AlRuO4 [No. 65]; r²SCAN; bulk modulus 225 GPa
Ta2WC3 [No. 62]; r²SCAN; bulk modulus 354 GPa
CeSmN2 [No. 166]; r²SCAN; bulk modulus 138 GPa
CdZn3Te4 [P-43m]; r2SCAN+rVV10; bulk modulus 49 GPa
HfTa2Fe2CuInSb2 [No. 44]; r²SCAN; bulk modulus 157 GPa
BaB6C15N3 [No. 155]; r²SCAN; bulk modulus 87 GPa
LiYCuAl [F-43m]; r²SCAN; bulk modulus 75 GPa
ScAl3O6 [Pna21]; r²SCAN; bulk modulus 182 GPa